We ran DFT-HSE06 on a carbon-on-silicon substitution next to a phosphorus-on-silicon substitution in α-quartz silica [P3_221, No. 154] (charge 0, spin 1/2, about C1 symmetry, nucleus: Si with 4 O at 1.61 to 1.63 Å, 2.7 Å from the atom with the most spin) (remark: this charge is never the stable one; the isotropic part lacks core polarization) and found that its eigenvalue of A(²⁹Si) closest to zero is -2.83 MHz, its median-magnitude eigenvalue of A(²⁹Si) is -3.22 MHz and its ²⁹Si principal hyperfine coupling constant of largest magnitude is -7.30 MHz. We ran ωB97M-V//ωB97X-D3(BJ) on Cl⁺ elimination from NiCl2(NH3)⁺ in vacuum to yield NiCl(NH3) (remark: not checked against measurements; a ground state's spin is unsure; spin-contaminated) and found that its dissociation energy at 0 K is 6.33 eV. When Au2Sr [Imma, No. 74] (relaxed using the r2SCAN functional, a the shortest axis and c the longest) is calculated with HSE06 + Boltzmann transport with a constant mean free path (remark: not checked against measurements), the transverse orbital magnetoresistance ratio averaged over three axes for field times mean free path of 100 T nm is 2.2 %, the transverse orbital magnetoresistance ratio averaged over three axes for field times mean free path of 1000 T nm is 49 %, the orbital LMR at B × MFP = 100 T nm (mean of three axes) is 0.99 % and the orbital LMR at B × MFP = 1000 T nm (mean of three axes) is 16 %. We ran DFT-r2SCAN on a Zn atom (neighbours O at 1.82, 1.88 and 1.91 Å; nearest metal Zn at 3.08 Å; 2.15 Å from the defect) at an O vacancy (charge +1; the missing O was bonded to 1 In and 3 Zn; nearest metals In at 2.1 Å, Zn at 2.1 Å, Zn at 2.4 Å, Zn at 3.0 Å and Zn at 3.1 Å) in low-density a-InGaZnO4 (ρ = 4.75 g/cm³) (remark: a learned potential made the glass; it may ionize in a larger cell; this form is never the stable one in HSE06) and found that its s-orbital spin population in the atom's PAW sphere is 0.002 electrons, its np↑ − np↓ within the atomic PAW sphere is 0.004 electrons and its d spin density integrated over the atom's PAW sphere is 0.008 electrons. When an interstitial F atom beneath the θ-CuAl2(001) surface with Al termination (least tightly bound of 7 adsorbed F per cell (9.6 per nm²), incorporated at its most favorable site 2.15 to 5 Å into the slab, with the others kept on the surface) is calculated with BEEF-vdW on rescaled rev-vdW-DF2 geometries (remark: the same calculation in rev-vdW-DF2 missed its lab check on pure metals; the layer reconstructs the surface, and other reconstructions may be lower), the energy relative to adsorbed F is 1.23 eV. We ran ωB97M-V//ωB97X-D3(BJ) on the gas-phase dissociation AlH3(C2H4)⁺ (rearranged) → AlH3⁺ + C2H4 (remark: not checked against measurements) and found that its dissociation energy at 0 K is 3.16 eV. When Cl⁺ fragment ion production via e⁻ + MoOCl2 → MoOCl + Cl⁺ + 2e⁻ in the gas phase is calculated with ωB97M-V//ωB97X-D3(BJ) (remark: not checked against measurements), the thermochemical threshold Eth(0 K) is 17.39 eV. When the aqueous cleavage of the In-O bond of In(OH)2(H2O)-OGa(OH)2(H2O) (a cluster model of an oxide of In, Ga, Zn or Sn, such as IGZO or ITO) by HCl (extra explicit H2O: 3, etchant: 1 mol/L, preassociated, pathway: metal binds incoming ligand first) is calculated with PBE0-D3(BJ)/SMD//B3LYP-D4 (remark: this method missed its lab check; the change with temperature is unreliable; the metal has fewer neighbors than in many solids, so may react far more easily than its film; the metal may hold too few waters; ωB97M-V's barriers on metals are below measured ones; forms with a further bridge, which can be much lower, were left out), the log10(k_Eyring/s⁻¹) per bond at 80 °C with 1 mol/L pre-associated etchant is 7.6.